[RPBE ΔSCF on r²SCAN+rVV10 geometries] bare TiSi2 (001) substrate (C54 phase), surface Ti atom (bonded to 8 Si, and to Cl of the adsorbate; level with the adsorbate-free surface's top heavy atom) beside intact adsorbed SiMe3Cl, coverage 0.64 × 10¹⁴ cm⁻² (remark: its lab check passed, but had no case like this; the thin slab distorts; the surface is metastable, as it has a lower form; its calibration, in a metal, may not carry over; at best metastable, as a reacted form is lower): Ti 2p3/2 BE (vs. E_F, one-point calibration to experiment) = 453.91 eV